{"formula": "orthorhombic Y6Rh2AlIn5Ge4", "sg": "Amm2", "xc": "r²SCAN", "volume [Å³ per atom]": 21.5}
{"formula": "monoclinic MgCd3Zn2Te3Se3", "sg": "Cm", "xc": "HSE", "mean distance from Se to its 4 nearest neighbours [Å]": 2.610, "mean distance from Te to its 4 nearest neighbours [Å]": 2.757}
{"formula": "monoclinic CdZnSiO4", "sg": "P2/m", "xc": "HSEsol", "theoretical band gap [eV]": 3.06}
{"formula": "rhombohedral lithium lutetium telluride (LiLuTe2)", "sg": "R-3m", "case": "(11-20) surface plane, film thickness 6.3 Å", "xc": "mBEEF", "electron affinity [eV]": 3.72}
{"formula": "trigonal cesium gallium bismuth hydride (CsGaBiH)", "sg": "P3m1", "case": "(11-20) surface plane, film thickness 11.3 Å", "xc": "r²SCAN", "electron affinity [eV]": 2.25}
{"formula": "ferroelectric LiNbO3", "sg": "R3c", "case": "Si substituting for Li, 12.5% Si", "measured": "LiNbO3 (R3c): optical gap 3.9 eV (single crystal, 298 K, approximate, absorption edge near 320 nm, undoped, unreduced)", "xc": "MS-B86bl", "theoretical widest gap near the Fermi level [eV]": 3.093, "theoretical gap between filled and empty levels [eV]": 0.044}
{"formula": "orthorhombic intermetallic CaZn2Sn2", "sg": "Fmmm", "xc": "SG4", "volume [Å³ per atom]": 22.8}
{"formula": "intermetallic ScIrGa2", "case": "slab cut parallel to the (110) plane, ~8 Å thick, indexed on the ordered crystal's axes, outermost Sc replaced by Hf", "xc": "HSE", "density of states within about 0.2 eV of the Fermi level [states/eV per atom]": 0.394}
{"formula": "trigonal ordered Rb0.5K2.5P (11-20) surface", "sg": "P3m1", "case": "film thickness 5.7 Å", "xc": "GGA-PBEsol", "surface energy [J/m²]": 0.17}
{"formula": "tetragonal titanium tantalum silicide (Ti2TaSi2)", "sg": "P4/mbm", "xc": "OFR2", "theoretical band gap [eV]": 0.00}
{"formula": "tetragonal titanium selenide (Ti3Se2)", "sg": "I4/mmm", "case": "selenium-site phosphorus (P_Se), 1/10 substitution", "xc": "LDA", "density of states within about 0.4 eV of the Fermi level [states/eV per atom]": 0.725}
{"formula": "monoclinic CsRbNa2Cu2P2", "sg": "Pm", "xc": "LDA", "energy of formation [eV per atom]": -0.33}
{"formula": "indium germanide (In5Ge)", "case": "slab cut parallel to the (010) plane, thickness ~8 Å, Ga replacing the outermost In atoms", "xc": "r²SCAN", "work function [eV]": 4.20}
{"formula": "hexagonal intermetallic ZrAuGa (11-20) surface", "sg": "P-6m2", "case": "film thickness 4.3 Å", "xc": "HISS", "remark": "doubtful: it includes the strain energy of another functional's geometry", "surface energy [J/m²]": 1.75}
{"formula": "B-gadolinium oxide", "case": "gadolinium-site scandium (Sc_Gd) (site 1 of 3), 16.7% Sc doping", "xc": "r²SCAN+SOC", "remark": "doubtful", "net spin moment of the cell [μB]": 34.88, "largest spin moment on one atom [μB]": 6.730, "largest orbital moment on one atom, in size [μB]": 0.005}
{"formula": "monoclinic In5GaPAs5", "sg": "Cm", "xc": "GGA-PBEsol", "energy of formation [eV per atom]": -0.21}